{"formula": "cubic gold dialuminide", "sg": "#225", "case": "vacancy on the gold sublattice", "xc": "RPBE", "remark": "the same calculation in r2SCAN missed its lab check on diffusion in compounds", "effective formation energy at 300 °C and exact stoichiometry [eV]": 1.83}
{"formula": "orthorhombic nickel monosilicide", "sg": "#62", "case": "vacancy on the nickel sublattice", "xc": "RPBE", "remark": "the same calculation in r2SCAN missed its lab check on diffusion in compounds", "effective formation energy at 300 °C and exact stoichiometry [eV]": 1.22}
{"formula": "Al vacancy on the Ca-terminated (111) surface of C15 Al2Ca", "case": "surface reconstructed within the as-cleaved cell, lowest-energy structure found", "xc": "PBEsol", "remark": "not checked against measurements; this form of the face wouldn't be stable in equilibrium", "effective formation energy at 300 °C relative to the stoichiometric bulk crystal [eV]": 1.21}
{"formula": "Sc atom adsorbed on the Al/Sc-terminated (100) surface of L1_2 Al3Sc", "case": "without reconstruction, thermodynamically most stable termination", "xc": "PBEsol", "remark": "not checked against measurements; uses lower magnetic states in which it wasn't relaxed", "effective formation energy at 300 °C relative to the stoichiometric bulk crystal [eV]": 2.62}
{"formula": "tetragonal copper dialuminide", "sg": "#140", "case": "vacancy on the aluminum sublattice", "xc": "PBEsol", "remark": "the same calculation in r2SCAN missed its lab check on diffusion in compounds", "effective formation energy at 300 °C and exact stoichiometry [eV]": 1.35}
{"formula": "hexagonal YAl3", "sg": "#194", "case": "Al–vacancy pair on the Y sublattice", "xc": "RPBE", "remark": "the same calculation in r2SCAN missed its lab check on diffusion in compounds", "effective formation energy at 300 °C and exact stoichiometry [eV]": 2.91}
{"formula": "Ru vacancy on Ru/Si-terminated Pnma Ru2Si(010)", "case": "ideal bulk-truncated surface", "xc": "r2SCAN", "remark": "not checked against measurements; may include the magnetism of the slab's underside; uses lower magnetic states in which it wasn't relaxed; this ideal face wouldn't be stable in equilibrium", "effective formation energy at 300 °C relative to the stoichiometric bulk crystal [eV]": 0.76}
{"formula": "the Si vacancy on Si-terminated CsCl-type RuSi(210)", "case": "ideal cut, lowest-energy termination", "xc": "r2SCAN", "remark": "not checked against measurements; this ideal face wouldn't be stable in equilibrium", "effective formation energy at 300 °C relative to the stoichiometric bulk crystal [eV]": 0.36}
{"formula": "adatom of platinum on the I4/mmm Pt2Si(110) surface with silicon as the topmost layer", "case": "without reconstruction, thermodynamically most stable termination", "xc": "PBEsol", "remark": "not checked against measurements", "effective formation energy at 300 °C relative to the stoichiometric bulk crystal [eV]": 0.82}
{"formula": "cubic rhodium aluminide", "sg": "#221", "case": "Al–vacancy pair on the Rh sublattice", "xc": "RPBE", "remark": "the same calculation in r2SCAN missed its lab check on diffusion in compounds", "effective formation energy at 300 °C and exact stoichiometry [eV]": 3.41}
{"formula": "Al_ads on Al-terminated D0_22-Al3V(101)", "case": "without reconstruction, thermodynamically most stable termination", "xc": "r2SCAN", "remark": "not checked against measurements; uses lower magnetic states in which it wasn't relaxed; this ideal face wouldn't be stable in equilibrium", "effective formation energy at 300 °C relative to the stoichiometric bulk crystal [eV]": -0.47}
{"formula": "hexagonal niobium disilicide", "sg": "#180", "case": "vacancy on the silicon sublattice", "xc": "r2SCAN", "remark": "this method missed its lab check on diffusion in compounds", "effective formation energy at 300 °C and exact stoichiometry [eV]": 2.41}